AgInSi2O6 (C2/c, no. 15); DFT-HSE06; computed band gap Eg 3.73 eV
CoAl3Si2O10 (Pca21, no. 29); DFT-HSE06; computed band gap Eg 4.21 eV
LiGe10MoTe8Se4 (P3m1, no. 156); DFT-HSE06; computed band gap Eg 0.59 eV
K3BiS3 (P213, no. 198); r²SCAN+rVV10; computed band gap Eg 2.88 eV
CsNbBAsO6 (Pna21, no. 33); DFT-HSE06; computed band gap Eg 4.28 eV
Cr2(TeO3)3 (P-3c1, no. 165); DFT-HSE06; computed band gap Eg 3.52 eV
NaPtGa2 (P-3m1, no. 164); r²SCAN+rVV10; computed band gap Eg 0.00 eV
Ni3Ge5Si (P3m1); DFT-r2SCAN; computed band gap Eg 0.00 eV